Relaxed structures from a DFT study of ZrCp(NMe2)3 adsorbed on fluorinated β-Ga2O3(010), with 2.9 terminal F and 8.7 bridging F per nm²

They can include metastable forms and reference structures, such as a clean host or a free molecule. Learned potentials proposed many of the starting structures, and made any amorphous part.

A slab (C11F32Ga48H23N3O56Zr), relaxed in r2SCAN+rVV10 with the first 48 atoms held:
174
Lattice="11.595 0 0 -2.9132 11.8541 0 0 0 34" pbc="T T F"
F 0.421 1.846 5.002
F 6.207 1.847 5.006
F 2.45 10.017 5.001
F 8.243 10.016 5
F 1.438 5.93 5.186
F 7.235 5.929 5.186
F 4.337 5.929 5.371
F 10.134 5.93 5.371
Ga 0.072 5.023 6.224
Ga 5.868 5.022 6.224
Ga 2.802 6.839 6.224
Ga 8.6 6.838 6.224
F 1.545 0.019 6.572
F 7.342 0.02 6.572
Ga 1.179 1.976 6.566
Ga 6.975 1.976 6.567
O 1.456 3.825 6.609
F 4.438 3.794 6.647
O 7.253 3.825 6.608
F 10.237 3.793 6.646
O 1.418 8.035 6.608
O 7.216 8.034 6.609
F -1.565 8.067 6.646
F 4.232 8.066 6.645
Ga 1.692 9.885 6.566
Ga 7.489 9.884 6.566
F 1.327 11.842 6.574
F 7.125 11.844 6.573
O 0.003 5.939 7.832
O 2.871 5.923 7.832
O 5.801 5.938 7.832
O 8.669 5.922 7.832
O 2.711 2.022 7.922
O 8.508 2.022 7.923
Ga 2.882 4.02 7.894
Ga 8.68 4.019 7.893
Ga -0.009 7.841 7.893
Ga 5.79 7.84 7.894
O 0.161 9.838 7.921
O 5.959 9.839 7.92
Ga 4.268 1.071 8.055
Ga 10.066 1.071 8.054
O 0.104 1.823 8.086
O 5.9 1.823 8.087
O 2.77 10.037 8.085
O 8.567 10.038 8.085
Ga -1.396 10.79 8.053
Ga 4.402 10.79 8.053
Ga -0.051 4.849 9.314
Ga 5.766 4.842 9.308
Ga 2.918 7.018 9.328
Ga 8.709 7.024 9.307
O 9.953 3.948 9.367
O 4.152 3.976 9.374
O -1.279 7.904 9.378
O 4.529 7.888 9.399
O 7.331 3.827 9.467
O 1.532 3.865 9.461
O 1.345 8.025 9.469
O 7.131 8.012 9.479
O 10.065 0.042 9.574
O 4.251 0.065 9.584
Ga 7.15 1.823 9.566
Ga 1.342 1.86 9.552
Ga 1.546 10.013 9.562
Ga 7.327 9.989 9.568
O -1.397 11.803 9.582
O 4.409 11.763 9.628
O 0.069 5.893 10.837
O 8.646 5.974 10.827
Ga 8.769 4.043 10.881
Ga 2.952 4.116 10.871
O 5.877 5.85 10.852
O 2.831 6.039 10.896
Ga -0.085 7.802 10.886
Ga 5.688 7.767 10.946
O 8.584 2.039 10.986
O 2.771 2.103 10.97
O 0.084 9.787 10.982
O 5.879 9.771 11.04
Ga 4.344 1.105 11.112
Ga 10.159 1.058 11.112
O 5.992 1.899 11.087
O 0.148 1.975 11.054
O 2.699 9.93 11.092
O 8.503 9.879 11.081
Ga -1.501 10.78 11.119
Ga 4.312 10.796 11.24
O 4.183 4.099 12.33
O 10.037 4.088 12.339
Ga 5.853 4.757 12.324
Ga 8.674 7.003 12.332
Ga 0.044 4.898 12.367
Ga 2.909 7.072 12.434
O -1.285 7.733 12.408
Ga 1.412 1.95 12.522
O 1.589 3.941 12.485
O 7.44 3.878 12.473
O 4.571 7.728 12.498
O 7.118 7.914 12.521
O 1.307 7.967 12.54
Ga 1.413 10.014 12.549
O 1.435 0.05 12.585
O 4.263 0.063 12.622
Ga 7.229 1.824 12.609
Ga 7.2 9.915 12.575
O 7.212 11.823 12.601
O 4.351 11.771 12.833
F 5.651 2.284 13.676
O 8.671 2.105 13.839
F -0.126 2.154 13.806
Ga 8.938 3.934 13.829
Ga 3.106 4.021 13.844
F 5.782 5.772 13.833
F 8.592 5.892 13.794
F 8.824 9.724 13.761
O -0.013 9.788 13.821
F 2.916 9.784 13.758
O 2.766 2.193 13.873
F 0.043 5.912 13.885
F 2.714 5.925 13.88
Ga -0.139 7.918 13.882
O 5.915 9.654 14.004
Ga 5.791 7.751 14.073
Ga 10.06 0.908 14.183
Ga 4.147 1.043 14.196
Ga -1.398 10.987 14.181
Ga 4.453 10.736 14.511
F 8.649 11.84 15.07
F 5.448 0.431 15.239
F 4.237 7.769 15.231
F 2.726 0.06 15.267
F 8.818 0.058 15.299
F 3.849 4.152 15.444
H 8.767 7.333 15.45
F 9.541 4.146 15.467
F -0.367 7.762 15.618
H 7.569 5.454 15.745
H 8.094 8.953 15.681
H 1.8 10.47 15.84
N 6.686 7.386 15.857
H 2.319 8.789 15.896
C 8.048 7.924 16.016
H 5.833 5.437 16.095
C 6.764 5.963 16.274
C 2.423 9.761 16.367
N 3.861 10.191 16.388
H 6.75 10.431 16.533
H 8.356 7.874 17.065
H 6.131 0.188 17.233
H 2.156 6.923 17.2
Zr 5.035 8.346 17.176
H 4.237 5.291 17.337
H 7.021 5.912 17.338
H 2.057 9.704 17.389
C 3.976 11.28 17.399
H 4.952 11.748 17.352
H 8.209 10.22 17.498
C 7.123 10.361 17.557
C 2.972 7.01 17.902
C 4.09 6.152 17.97
H 6.941 11.332 18.035
N 6.482 9.284 18.292
H 3.834 10.861 18.401
C 3.122 8.001 18.897
C 4.938 6.62 19.005
H 2.434 8.8 19.119
H 5.878 6.182 19.306
H 8.222 9.046 19.441
C 4.333 7.763 19.576
C 7.136 9.136 19.575
H 6.795 8.253 20.107
H 6.966 10.016 20.213
H 4.716 8.36 20.387

A slab (C11F32Ga48H23N3O56Zr), relaxed in r2SCAN+rVV10 with the first 48 atoms held:
174
Lattice="11.595 0 0 -2.9132 11.8541 0 0 0 34" pbc="T T F"
F 0.421 1.846 5.002
F 6.207 1.847 5.006
F 2.45 10.017 5.001
F 8.243 10.016 5
F 1.438 5.93 5.186
F 7.235 5.929 5.186
F 4.337 5.929 5.371
F 10.134 5.93 5.371
Ga 0.072 5.023 6.224
Ga 5.868 5.022 6.224
Ga 2.802 6.839 6.224
Ga 8.6 6.838 6.224
F 1.545 0.019 6.572
F 7.342 0.02 6.572
Ga 1.179 1.976 6.566
Ga 6.975 1.976 6.567
O 1.456 3.825 6.609
F 4.438 3.794 6.647
O 7.253 3.825 6.608
F 10.237 3.793 6.646
O 1.418 8.035 6.608
O 7.216 8.034 6.609
F -1.565 8.067 6.646
F 4.232 8.066 6.645
Ga 1.692 9.885 6.566
Ga 7.489 9.884 6.566
F 1.327 11.842 6.574
F 7.125 11.844 6.573
O 0.003 5.939 7.832
O 2.871 5.923 7.832
O 5.801 5.938 7.832
O 8.669 5.922 7.832
O 2.711 2.022 7.922
O 8.508 2.022 7.923
Ga 2.882 4.02 7.894
Ga 8.68 4.019 7.893
Ga -0.009 7.841 7.893
Ga 5.79 7.84 7.894
O 0.161 9.838 7.921
O 5.959 9.839 7.92
Ga 4.268 1.071 8.055
Ga 10.066 1.071 8.054
O 0.104 1.823 8.086
O 5.9 1.823 8.087
O 2.77 10.037 8.085
O 8.567 10.038 8.085
Ga -1.396 10.79 8.053
Ga 4.402 10.79 8.053
Ga -0.042 4.835 9.306
Ga 5.752 4.843 9.327
Ga 2.908 7.022 9.306
Ga 8.721 7.015 9.312
O 4.143 3.97 9.399
O 9.948 3.95 9.378
O -1.281 7.913 9.367
O 4.522 7.888 9.375
O 7.32 3.828 9.473
O 1.54 3.854 9.473
O 1.345 8.038 9.469
O 7.137 7.997 9.459
Ga 7.325 9.999 9.55
O 4.257 0.096 9.625
O 10.069 0.054 9.576
Ga 7.128 1.835 9.565
Ga 1.347 1.875 9.56
Ga 1.531 10.039 9.57
O -1.395 11.822 9.568
O 4.419 11.78 9.604
O 0.029 5.892 10.82
O 8.602 5.959 10.826
Ga 8.749 4.05 10.886
Ga 2.975 4.1 10.942
O 5.828 5.822 10.896
O 2.803 6.019 10.852
Ga 5.719 7.749 10.876
Ga -0.095 7.821 10.88
O 2.787 2.094 11.032
O 8.585 2.061 10.987
O 0.088 9.82 10.981
O 5.902 9.767 10.978
O 8.529 9.878 11.044
Ga 10.173 1.079 11.107
O 5.984 1.896 11.102
O 0.16 1.996 11.066
O 2.68 9.979 11.101
Ga -1.486 10.803 11.101
Ga 4.352 1.068 11.229
Ga 4.33 10.768 11.167
Ga -0.008 4.871 12.329
Ga 2.827 7.111 12.322
O -1.355 7.753 12.341
O 4.485 7.8 12.343
O 9.952 4.14 12.406
Ga 5.76 4.773 12.424
Ga 8.635 6.95 12.358
O 7.362 3.883 12.534
O 1.551 3.963 12.502
O 4.097 4.119 12.491
O 7.086 7.898 12.456
O 1.243 7.989 12.48
Ga 7.272 9.906 12.512
O 1.449 0.045 12.581
Ga 7.26 1.825 12.57
Ga 1.448 1.957 12.551
Ga 1.435 10.042 12.61
O 7.244 11.815 12.571
O 4.401 11.769 12.729
O 4.286 0.1 12.824
F 5.727 2.056 13.737
F 2.968 9.701 13.73
O 8.688 2.079 13.819
F -0.153 2.17 13.755
F 0.104 5.969 13.798
F 2.914 6.093 13.828
Ga 5.597 7.821 13.841
Ga -0.258 7.924 13.833
F 8.799 9.688 13.79
O -0.015 9.756 13.826
Ga 8.807 3.946 13.88
F 5.955 5.914 13.87
F 8.623 5.951 13.885
O 5.972 9.638 13.879
O 2.696 2.229 13.996
Ga 2.877 4.126 14.064
Ga 10.096 0.894 14.16
Ga -1.407 10.945 14.159
Ga 4.607 10.762 14.307
Ga 4.127 1.146 14.457
F 0.056 0.031 15.041
F 4.46 3.993 15.195
F -0.185 11.807 15.27
F 6.073 11.817 15.28
F 4.857 7.673 15.438
H -0.054 4.624 15.502
F -0.841 7.704 15.475
F 9.034 4.104 15.617
H 6.816 1.124 15.715
H 0.565 2.975 15.677
H 1.211 6.447 15.776
F 3.745 10.853 15.824
H 6.419 2.833 15.878
N 2.034 4.487 15.864
C 0.655 3.992 16.038
H 2.949 6.41 16.108
N 4.788 1.523 16.318
C 6.25 1.845 16.291
C 2.005 5.909 16.294
H 1.822 1.423 16.506
H 2.248 11.392 17.029
Zr 3.674 3.421 17.138
H 0.372 4.025 17.093
H 6.605 4.736 17.092
C 4.585 0.418 17.302
H 6.64 1.802 17.305
H 4.586 6.441 17.309
H 3.539 0.15 17.366
H 1.763 5.958 17.361
C 1.48 1.508 17.539
H 0.404 1.714 17.509
C 5.803 4.666 17.812
C 4.72 5.564 17.924
H 1.612 0.522 18.005
H 4.922 0.762 18.285
N 2.205 2.535 18.269
C 5.641 3.665 18.794
H 6.306 2.837 18.983
C 3.883 5.111 18.975
H 2.969 5.58 19.308
H 0.515 2.836 19.478
C 4.46 3.936 19.511
C 1.599 2.692 19.576
H 1.999 3.55 20.11
H 1.748 1.795 20.194
H 4.076 3.341 20.323

A slab (C11F32Ga48H23N3O56Zr), relaxed in r2SCAN+rVV10 with the first 48 atoms held:
174
Lattice="11.595 0 0 -2.9132 11.8541 0 0 0 34" pbc="T T F"
F 0.421 1.846 5.002
F 6.207 1.847 5.006
F 2.45 10.017 5.001
F 8.243 10.016 5
F 1.438 5.93 5.186
F 7.235 5.929 5.186
F 4.337 5.929 5.371
F 10.134 5.93 5.371
Ga 0.072 5.023 6.224
Ga 5.868 5.022 6.224
Ga 2.802 6.839 6.224
Ga 8.6 6.838 6.224
F 1.545 0.019 6.572
F 7.342 0.02 6.572
Ga 1.179 1.976 6.566
Ga 6.975 1.976 6.567
O 1.456 3.825 6.609
F 4.438 3.794 6.647
O 7.253 3.825 6.608
F 10.237 3.793 6.646
O 1.418 8.035 6.608
O 7.216 8.034 6.609
F -1.565 8.067 6.646
F 4.232 8.066 6.645
Ga 1.692 9.885 6.566
Ga 7.489 9.884 6.566
F 1.327 11.842 6.574
F 7.125 11.844 6.573
O 0.003 5.939 7.832
O 2.871 5.923 7.832
O 5.801 5.938 7.832
O 8.669 5.922 7.832
O 2.711 2.022 7.922
O 8.508 2.022 7.923
Ga 2.882 4.02 7.894
Ga 8.68 4.019 7.893
Ga -0.009 7.841 7.893
Ga 5.79 7.84 7.894
O 0.161 9.838 7.921
O 5.959 9.839 7.92
Ga 4.268 1.071 8.055
Ga 10.066 1.071 8.054
O 0.104 1.823 8.086
O 5.9 1.823 8.087
O 2.77 10.037 8.085
O 8.567 10.038 8.085
Ga -1.396 10.79 8.053
Ga 4.402 10.79 8.053
Ga -0.053 4.848 9.315
Ga 5.768 4.851 9.319
Ga 2.918 7.017 9.328
Ga 8.707 7.023 9.308
O 9.951 3.948 9.371
O 4.154 3.983 9.375
O -1.28 7.899 9.379
O 4.529 7.885 9.402
O 7.33 3.83 9.47
O 1.532 3.869 9.46
O 1.343 8.019 9.468
O 7.13 8.011 9.479
O 10.063 0.047 9.577
O 4.248 0.056 9.573
Ga 7.148 1.825 9.566
Ga 1.342 1.863 9.551
Ga 1.545 10.005 9.562
Ga 7.326 9.991 9.565
O -1.396 11.805 9.582
O 4.406 11.764 9.626
O 0.061 5.885 10.844
O 8.643 5.972 10.829
Ga 8.764 4.043 10.886
Ga 2.955 4.119 10.871
O 5.881 5.857 10.868
O 2.83 6.042 10.899
Ga -0.089 7.795 10.89
O 8.579 2.042 10.989
O 2.77 2.112 10.963
Ga 5.686 7.774 10.952
O 0.082 9.776 10.981
O 5.878 9.772 11.031
Ga 4.338 1.105 11.089
Ga 10.158 1.067 11.113
O 5.985 1.896 11.083
O 0.146 1.986 11.054
O 2.704 9.913 11.09
O 8.502 9.884 11.07
Ga -1.498 10.778 11.117
Ga 4.311 10.793 11.234
O 4.184 4.114 12.334
Ga 8.665 7.004 12.332
O 10.024 4.075 12.358
Ga 5.851 4.784 12.358
Ga 0.03 4.892 12.377
Ga 2.908 7.068 12.44
O -1.288 7.718 12.416
Ga 1.405 1.951 12.519
O 1.585 3.946 12.495
O 7.418 3.86 12.482
O 4.57 7.727 12.514
O 7.118 7.931 12.524
O 1.301 7.954 12.541
Ga 1.421 10.002 12.55
O 4.246 0.047 12.578
O 1.444 0.053 12.578
Ga 7.217 1.821 12.607
Ga 7.201 9.936 12.566
O 7.224 11.838 12.603
O 4.348 11.772 12.82
F 5.63 2.285 13.687
F 8.832 9.746 13.719
F -0.134 2.147 13.825
Ga 8.908 3.906 13.839
Ga 3.104 4.011 13.841
F 8.534 5.853 13.76
F 2.905 9.745 13.775
O -0.007 9.782 13.821
O 8.653 2.072 13.863
O 2.764 2.182 13.857
F 5.79 5.804 13.871
F 0.042 5.904 13.897
F 2.743 5.934 13.904
Ga -0.142 7.914 13.887
O 5.893 9.702 13.975
Ga 4.15 1.026 14.147
Ga 5.803 7.808 14.072
Ga 10.069 0.888 14.207
Ga -1.373 10.995 14.177
Ga 4.408 10.77 14.513
F 5.517 0.272 15.02
F -2.867 11.829 15.082
H 8.756 7.286 15.164
F 2.796 0.058 15.253
F 4.339 7.931 15.337
F 8.952 0.007 15.382
F 3.88 4.104 15.423
F 9.413 4.167 15.502
F -0.41 7.766 15.617
H 8.294 8.931 15.621
N 6.758 7.512 15.84
H 7.331 5.457 15.907
C 8.181 7.882 15.866
H 2.474 8.781 16.028
H 1.781 10.405 16.081
H 5.62 5.739 16.242
C 6.624 6.137 16.386
H 3.583 6.199 16.399
N 3.895 10.35 16.431
C 2.523 9.744 16.523
H 8.63 7.687 16.839
H 7.537 0.411 17.05
H 5.787 0.246 17.077
H 2.089 6.624 17.232
Zr 5.251 8.604 17.188
C 3.809 11.583 17.267
C 3.151 6.38 17.375
H 8.178 9.981 17.433
H 6.863 6.132 17.456
H 2.279 9.607 17.579
H 3.205 5.441 17.939
N 3.825 7.453 18.111
C 7.392 9.707 18.116
H 6.175 11.541 18.142
H 3.826 11.316 18.323
C 6.322 10.534 18.488
H 7.913 7.629 18.741
C 7.248 8.476 18.798
H 2.111 7.656 19.3
C 3.196 7.53 19.417
C 5.512 9.821 19.407
C 6.098 8.554 19.606
H 4.624 10.194 19.893
H 3.345 6.603 19.988
H 3.559 8.363 20.012
H 5.727 7.768 20.244

A slab (C11F32Ga48H23N3O56Zr), relaxed in r2SCAN+rVV10 with the first 48 atoms held:
174
Lattice="11.595 0 0 -2.9132 11.8541 0 0 0 34" pbc="T T F"
F 0.421 1.846 5.002
F 6.207 1.847 5.006
F 2.45 10.017 5.001
F 8.243 10.016 5
F 1.438 5.93 5.186
F 7.235 5.929 5.186
F 4.337 5.929 5.371
F 10.134 5.93 5.371
Ga 0.072 5.023 6.224
Ga 5.868 5.022 6.224
Ga 2.802 6.839 6.224
Ga 8.6 6.838 6.224
F 1.545 0.019 6.572
F 7.342 0.02 6.572
Ga 1.179 1.976 6.566
Ga 6.975 1.976 6.567
O 1.456 3.825 6.609
F 4.438 3.794 6.647
O 7.253 3.825 6.608
F 10.237 3.793 6.646
O 1.418 8.035 6.608
O 7.216 8.034 6.609
F -1.565 8.067 6.646
F 4.232 8.066 6.645
Ga 1.692 9.885 6.566
Ga 7.489 9.884 6.566
F 1.327 11.842 6.574
F 7.125 11.844 6.573
O 0.003 5.939 7.832
O 2.871 5.923 7.832
O 5.801 5.938 7.832
O 8.669 5.922 7.832
O 2.711 2.022 7.922
O 8.508 2.022 7.923
Ga 2.882 4.02 7.894
Ga 8.68 4.019 7.893
Ga -0.009 7.841 7.893
Ga 5.79 7.84 7.894
O 0.161 9.838 7.921
O 5.959 9.839 7.92
Ga 4.268 1.071 8.055
Ga 10.066 1.071 8.054
O 0.104 1.823 8.086
O 5.9 1.823 8.087
O 2.77 10.037 8.085
O 8.567 10.038 8.085
Ga -1.396 10.79 8.053
Ga 4.402 10.79 8.053
Ga 5.764 4.847 9.313
Ga -0.043 4.85 9.32
Ga 2.916 7.014 9.324
Ga 8.703 7.016 9.317
O 4.154 3.972 9.373
O 9.955 3.959 9.376
O -1.282 7.89 9.376
O 4.522 7.888 9.398
O 7.332 3.84 9.467
O 1.537 3.86 9.467
O 1.341 8.016 9.47
O 7.13 8.009 9.469
O 4.262 0.06 9.586
O 10.063 0.054 9.579
Ga 7.141 1.844 9.565
Ga 1.342 1.861 9.556
Ga 1.545 10.004 9.568
Ga 7.322 9.994 9.556
O -1.391 11.803 9.583
O 4.401 11.784 9.61
O 8.618 5.975 10.845
Ga 2.968 4.093 10.88
Ga 8.776 4.06 10.892
O 0.074 5.875 10.858
O 5.854 5.861 10.855
O 2.828 6.016 10.882
Ga -0.1 7.787 10.887
Ga 5.688 7.778 10.938
O 2.777 2.09 10.974
O 8.585 2.069 10.982
O 0.085 9.773 10.984
O 5.876 9.777 10.98
Ga 4.353 1.093 11.12
Ga 10.163 1.084 11.11
O 5.973 1.944 11.084
O 0.163 1.981 11.068
O 2.71 9.896 11.095
O 8.503 9.894 11.068
Ga -1.489 10.777 11.117
Ga 4.313 10.79 11.188
O 4.191 4.08 12.35
Ga 5.84 4.797 12.347
O 10.014 4.134 12.382
Ga 0.051 4.88 12.396
Ga 2.865 7.047 12.407
Ga 8.63 6.98 12.373
O -1.33 7.723 12.376
Ga 1.436 1.917 12.542
O 1.598 3.92 12.526
O 7.423 3.898 12.496
O 4.522 7.725 12.501
O 7.088 7.934 12.49
O 1.274 7.951 12.54
Ga 7.214 9.952 12.534
O 1.441 0.017 12.602
O 4.285 0.013 12.607
O 10.134 0.004 12.598
Ga 7.234 1.886 12.584
Ga 1.422 9.967 12.564
O 4.317 11.84 12.724
O 2.842 2.126 13.85
O 8.67 2.12 13.84
F -0.108 2.154 13.816
F 5.665 2.21 13.763
F 2.915 9.746 13.822
F 8.78 9.7 13.794
O -0.013 9.754 13.842
O 5.812 9.751 13.793
Ga 3.108 3.971 13.862
Ga 8.911 3.967 13.878
F 5.8 5.786 13.851
F 0.093 5.935 13.899
F 2.78 5.933 13.874
F 8.551 5.933 13.88
Ga -0.247 7.905 13.877
Ga 5.728 7.868 13.995
Ga 4.216 0.939 14.211
Ga 10.063 0.922 14.198
Ga -1.411 10.947 14.202
Ga 4.435 10.879 14.351
F 5.599 0.142 15.131
F 8.676 11.845 15.072
F 2.79 0.021 15.247
F 8.815 0.039 15.285
F 3.659 4.146 15.523
F 9.545 4.132 15.501
F -0.873 7.751 15.511
N 5.995 7.678 15.807
H 7.027 9.519 15.932
H 2.943 6.829 16.025
H 5.162 5.763 16.141
H 8.078 8.092 16.11
H 2.197 8.438 16.071
F 4.181 10.182 16.073
H 6.927 5.821 16.316
C 7.081 8.505 16.329
C 5.993 6.383 16.469
C 2.307 7.485 16.627
H 1.298 7.058 16.686
H -0.56 10.283 17.198
H 3.5 0.555 17.359
H 6.995 8.559 17.42
H 5.888 6.547 17.55
H 0.213 8.815 17.8
H 5.16 0.63 17.944
N 2.888 7.71 17.947
Zr 3.264 9.674 17.892
N 1.416 10.544 17.877
C 0.126 9.889 17.961
C 4.202 0.122 18.079
H 3.585 5.733 18.103
H 6.298 10.558 18.228
C 3.043 6.483 18.69
H 7.398 0.538 18.926
H 2.064 6.056 18.944
H -0.346 10.057 18.94
C 5.473 10.396 18.905
H 3.826 0.358 19.087
C 4.503 11.366 19.265
H 5.671 8.25 19.455
C 5.142 9.187 19.549
H 3.59 6.666 19.614
C 3.572 10.754 20.134
C 3.957 9.402 20.297
H 2.708 11.226 20.576
H 3.438 8.668 20.895
